Calculated properties

| Compound | Space group | Functional | Complexity factor of the holes by G0W0 | Hole mass by G0W0, in the lightest direction [mₑ] | Hole mass by G0W0, in the heaviest direction [mₑ] | Assured complexity factor of the holes by G0W0 | Assured density-of-states mass of the holes by G0W0 [mₑ] |
|---|---|---|---|---|---|---|---|
| Cd3Te2Se | Cc | G0W0@r2SCAN | 1.3 | 0.42 | 0.63 | 1.3 | 0.62 |
| Ge4Se3S | Pmn21 | G0W0@r2SCAN | 3.2 | 0.21 | 1.52 | 3.2 | 0.86 |
| Pb₃Ga₃SbSi₂O₁₄ | P321 | G0W0@r2SCAN | 1.2 | 1.50 | 1.74 | 1.2 | 1.88 |
| calcium tin oxide CaSn₂O₅ | Cmcm | G0W0@r2SCAN | 2.5 | 1.39 | 27.99 | 2.5 | 4.96 |
| orthorhombic Sr2Ge | Pnma | G0W0@r2SCAN | 4.0 | 0.23 | 3.12 | 4.0 | 1.38 |
| ordered Cd₀.₈Zn₀.₂Se | R3m | G0W0@r2SCAN | 0.9 | 0.57 | 2.97 | 0.9 | 0.75 |
| chalcopyrite lithium selenoindate | - | G0W0@r2SCAN | 1.0 | 0.83 | 0.93 | 1.0 | 0.92 |
| lithium magnesium zirconium oxide Li₂MgZrO₄ | I4̄m2 | G0W0@r2SCAN | 3.4 | 1.02 | 36.06 | 3.4 | 3.39 |
| gallium aluminum nitride GaAl₂N₃ | Cm | G0W0@r2SCAN | 1.5 | 1.55 | 3.27 | 1.5 | 2.58 |
| ordered In₀.₈₇₅Al₀.₁₂₅As | F4̄3m | G0W0@r2SCAN | 2.0 | 0.48 | 0.48 | 2.0 | 0.76 |
| ZnGa₂GeN₄ | I4̄2m | G0W0@r2SCAN | 1.4 | 0.78 | 1.00 | 1.4 | 1.15 |